{"compound": "TaSiC2", "space_group": "P63mc", "method": "GGA-PBE", "E_form [eV per atom]": 0.09}
{"compound": "MgLaAuAl", "space_group": "F-43m", "method": "revPBE", "E_form [eV per atom]": -0.47}
{"compound": "SrMg2FeH8", "space_group": "P-3m1", "system": "(10-10) facet, film 11.7 angstroms in thickness", "method": "GGA-PBE", "remark": "doubtful", "geometric slab thickness excluding atomic radii [Å]": 10.41, "shortest interatomic distance d_min [Å]": 1.569}
{"compound": "ordered Hf0.5Zr0.5O2", "space_group": "P21/m", "system": "N atom occupying an O lattice site (N_O) (site 4 of 4), dopant: N, 6.25%", "method": "GGA-PBEsol", "calculated maximum bandgap in the neighbourhood of the Fermi energy [eV]": 2.943, "calculated HOMO-LUMO energy gap ΔE_HL [eV]": 0.125}